Calculated properties

trigonal hafnium tantalum tungsten nitride Hf₂TaW₂N₅ in P3m1 | PBEsol | lowest zone-center optical phonon frequency (negative if imaginary): 69.94 1/cm | basal-plane ρ_e-ph at 300 K: 28.19 micro-ohm cm | phonon-induced electrical resistivity in the c direction at 300 K: 144.6 micro-ohm cm | electron-phonon coupling parameter: 0.328 | electron mean free path (EMFP) at 300 K: 6.723 nm
trigonal CdZn₅S₃Se₃ in P3m1 | PBEsol (remark: doubtful) | orientationally averaged electronic relative permittivity ε_r,∞: 6.843 | orientation-averaged phonon thermal conductivity at 300 K: 10.05 W m⁻¹ K⁻¹ | lattice contribution to the thermal conductivity normal to the c axis at 300 K: 11.36 W m⁻¹ K⁻¹ | c-axis lattice thermal conductivity at 300 K: 7.426 W m⁻¹ K⁻¹ | direction-averaged lattice contribution to the thermal conductivity at 300 K with every element isotopically pure: 10.42 W m⁻¹ K⁻¹ | orientationally averaged refractive index in the long-wavelength limit: 2.616
tetragonal barium beryllium phosphide BaBe₂P₂ in I4/mmm | EV93 | electron band mass: 0.53 m_e
rhombohedral Y-Pt-Al compound Y₂PtAl₃ in R3̄m | LDA | DOS within ~0.2 eV of E_F: 0.607 states/eV per atom
hexagonal rubidium sodium phosphide Rb₂NaP in P6₃/mmc | HLE17 | electron band mass: 0.22 m_e
tetragonal barium lanthanum cobalt oxide BaLaCoO₄ in I4mm | PBEsol | formation energy: -2.41 eV atom⁻¹
orthorhombic La-Ag-Pd-Au compound LaAgPdAu in Pmmm | PBEsol (remark: without LO-TO splitting) | ω_max(Γ): 144 1/cm
tetragonal Ba-Sr-Sc compound Ba₂SrSc in P4mm | optB88-vdW | mean atomic volume: 46.9 Å^3/atom